Task: estimate the DFT (r2SCAN) result for a (100)-oriented surface of Ca4La6IrPd39Al10 (Pmm2).
Answer: surface formation energy 1.4 J m⁻²

Q: What does DFT (r2SCAN) give for NaCu3Pt4O12 (Im-3)?
A: The D_calc is 9.49 g cm⁻³, the crystal binding energy relative to isolated atoms is 4.21 eV per atom and the density of states at the Fermi level is 0.252 per eV per atom.

Task: estimate the DFT (r2SCAN) result for Ti3GaGe2Sb2Te (P-4m2).
Answer: bulk modulus K 84 GPa

Task: estimate the DFT (r2SCAN) result for a (100)-oriented surface of ordered In0.25Al0.75P (P-43m).
Answer: surface formation energy 1.3 J m⁻²

Task: estimate the G0W0 from r2SCAN, with the vacuum from r2SCAN result for the (11-20) surface of GaAl3O6 (R3).
Answer: G₀W₀ ionisation potential (IP) 10.40 eV and EA (G0W0) 2.27 eV

Q: What does DFT (r2SCAN) give for a neutral S vacancy in NaCa2SmS4 (Cmmm) (S-rich growth conditions)?
A: The E_f is 5.2 eV.

Q: What does r2SCAN+rVV10 give for BaAuC6 (R3m)?
A: The average volume per atom is 14 Å³ per atom.

Q: What does r2SCAN+rVV10 give for NbWTe4 (Pmn2_1)?
A: The average volume per atom is 26 Å³ per atom.

Task: estimate the DFT (r2SCAN) result for Lu4Te5 (I4/m).
Answer: average volume per atom 30 Å³ per atom

Q: What does DFT (r2SCAN) give for CuZn2ScO4 (P-3m1)?
A: The modulus of elasticity in shear is 46 GPa and the Young's modulus is 124 GPa.

Task: estimate the DFT (r2SCAN) result for disodium peroxide (I4_1/acd).
Answer: bulk modulus K 54 GPa

Task: estimate the DFT (r2SCAN) result for Be3Al2P4 (I-42m).
Answer: average volume per atom 16 Å³ per atom